Calculated properties

crystal & symmetry & case & method & remark & surface energy [J/m2] & observed \\
\hline
(11-20)-oriented Al2AsSb surface & R3m & 6.3 Å film & PET-OMat-S (machine-learned potential) & - & 0.59 & - \\
(100)-oriented Rh3Ni2 surface & C2/m & 7.5 Å film & DFT (PBE) & - & 2.12 & - \\
ZrVSi & P4/nmm & (100) surface, 9.2 Å film & DFT-LDA & doubtful: it includes the strain energy of another functional's geometry & 2.78 & - \\
(11-20)-oriented CuPt-ordered InAlP2 surface & - & 6.1 Å film & LAK & doubtful: it includes the strain energy of another functional's geometry & 0.90 & - \\
(010)-oriented AlIn5As6 surface & Cm & 6.4 Å film & DFT (PBE) & doubtful: it includes the strain energy of another functional's geometry & 0.52 & - \\
zinc-blende CdS & F-43m & (110) surface, 18.5 Å film & DFT (PBE) & doubtful: it includes the strain energy of another functional's geometry & 0.36 & - \\
(0001)-oriented Rh3Al surface & P63/mmc & 8.6 Å film & DFT (r2SCAN) & - & 2.01 & - \\
(100)-oriented ScInN2 surface & C2/m & 6.8 Å film & PET-OMat-S (machine-learned potential) & - & 0.84 & - \\
(10-11)-oriented dhcp aluminum surface & - & 7.8 Å film & DFT-LDA & doubtful: it includes the strain energy of another functional's geometry & 1.03 & Al (Fm-3m): mean surface energy = 1.08 J/m² (polycrystal) \\
(11-20)-oriented NiAs-type vanadium phosphide surface & P63/mmc & 12.4 Å film & DFT (PBE) & doubtful: it includes the strain energy of another functional's geometry & 1.93 & - \\
W2MoSi6 & C222 & (001) surface, 6.6 Å film & DFT (PBE) & doubtful: it includes the strain energy of another functional's geometry & 2.06 & - \\
(110)-oriented Mg2SSe surface & P4/mmm & 5.3 Å film & r²SCAN+rVV10 & doubtful: it includes the strain energy of another functional's geometry & 0.49 & - \\
(001)-oriented fcc palladium surface & - & 3.9 Å film & DFT (PBE) & - & 1.57 & Pd (fcc, Fm-3m): mean surface energy = 2.1 J/m² \\
(010)-oriented CsNC surface & Amm2 & 11.5 Å film & DFT-LDA & doubtful: it includes the strain energy of another functional's geometry & 0.19 & - \\
(110)-oriented 3C-aluminum nitride surface & - & 7.7 Å film & DFT (PBEsol) & - & 2.43 & - \\
(11-20)-oriented TaSi3C2Ge2 surface & P3m1 & 8.4 Å film & DFT (PBEsol) & - & 0.76 & - \\